{"formula": "cubic ScAuSn(110) on an orthorhombic Sb₂S₃(100) substrate", "xc": "r2SCAN+rVV10", "interfacial work of separation [J/m^2]": 1.21, "minimum atom–atom distance between film and substrate [Å]": 2.46, "interface dipole potential [eV]": -0.63}
{"formula": "hexagonal PtSb(101̄0) on a hexagonal AlN(112̄0) substrate", "xc": "r2SCAN+rVV10", "remark": "this method failed a lab check: work of separation", "interfacial work of separation [J/m^2]": 1.05}
{"formula": "tetragonal MgSiAs₂(110) grown on tetragonal CdSiAs₂(110)", "xc": "r2SCAN+rVV10 with dielectric-dependent hybrid r2SCAN band edges", "remark": "not checked against measurements", "ΔEv (MgSiAs₂ relative to CdSiAs₂) [eV]": -0.45, "ΔEc (MgSiAs₂ relative to CdSiAs₂) [eV]": -0.02}
{"formula": "amorphous Mg0.6Hf0.4O1.4 on InP", "xc": "r2SCAN with hybrid band edges, after melting in r2SCAN", "remark": "this method failed its lab check", "electron barrier height [eV]": 2.491, "hole barrier height [eV]": 2.392}
{"formula": "Cu/Ge(001) stack", "xc": "r2SCAN with HSE06 band edges", "remark": "this method failed a lab check: a barrier's change between two contacts on one III–V crystal; this method failed a lab check: a barrier's change between two nitrides or other such compounds on Si or Ge", "Schottky barrier height for electrons [eV]": 0.56, "Schottky barrier height for holes [eV]": 0.09, "expt.": "Cu on Ge: Schottky barrier for electrons 0.5 eV (300 K, n-type, highest reported value)"}
{"formula": "cubic CdS(100) grown on tetragonal CsN₃(112)", "xc": "r2SCAN+rVV10 with HSE06 band edges", "ΔEv (CdS relative to CsN₃) [eV]": 0.86, "ΔEc (CdS relative to CsN₃) [eV]": -2.43}
{"formula": "vertical PtTeSe/Cu₂WS₄ heterostructure of monolayers", "xc": "r2SCAN+rVV10 with HSE06 band edges", "remark": "this method failed a lab check: barrier for holes", "ΔEv (Cu₂WS₄ relative to PtTeSe) [eV]": -0.695}
{"formula": "Ba(110) on Ta-ended TaN(10−12) (tungsten carbide structure)", "xc": "r2SCAN+rVV10", "equilibrium interface separation deq [Å]": 2.50}
{"formula": "orthorhombic ScSi(111) on a cubic Co(111) substrate", "xc": "r2SCAN+rVV10", "interfacial work of separation [J/m^2]": 3.43, "minimum atom–atom distance between film and substrate [Å]": 2.24, "Φ(ScSi) − Φ(Co) [eV]": -1.07}
{"formula": "HfRh₃/GaP(001) stack", "xc": "r2SCAN with HSE06 band edges", "remark": "this method failed its lab check", "Schottky barrier height for electrons [eV]": 1.18, "Schottky barrier height for holes [eV]": 1.05}
{"formula": "YSi/InAs(001) stack", "xc": "r2SCAN", "specific interface energy γi [J/m^2]": -0.50}
{"formula": "cubic Cr(100) on a hexagonal V₂AlC(0001) substrate", "xc": "r2SCAN+rVV10", "interfacial work of separation [J/m^2]": 3.88, "minimum atom–atom distance between film and substrate [Å]": 2.40, "Φ(Cr) − Φ(V₂AlC) [eV]": -1.05}
{"formula": "LaScₓIn₁₋ₓO₃ (x = 0.25)/KNbO₃ heterojunction on a (001) KNbO₃ substrate", "xc": "a dielectric-dependent hybrid with spin–orbit coupling", "ΔEv (LaSc₀.₂₅In₀.₇₅O₃ relative to KNbO₃) [eV]": 0.099, "theoretical energy gap of LaSc₀.₂₅In₀.₇₅O₃ [eV]": 5.525, "theoretical energy gap of KNbO₃ [eV]": 2.889}
{"formula": "cubic Fe(100) on a tetragonal BaTiO₃(100) substrate", "xc": "r2SCAN+rVV10", "remark": "this method failed a lab check: work of separation", "interfacial work of separation [J/m^2]": 2.89}
{"formula": "I-42d CuAlSe2(110) on P-4m2 AlInP2(100) [zincblende (110)]", "xc": "HSE06", "remark": "not checked against measurements", "ΔEv (CuAlSe₂ relative to AlInP₂) [eV]": -0.08, "ΔEc (CuAlSe₂ relative to AlInP₂) [eV]": 0.04}
{"formula": "rhombohedral MgCO₃(101̄4) on a monoclinic ZnV₂O₆(101̄) substrate", "xc": "r2SCAN+rVV10", "interfacial work of separation [J/m^2]": 0.44, "minimum atom–atom distance between film and substrate [Å]": 2.24, "interface dipole potential [eV]": 0.10}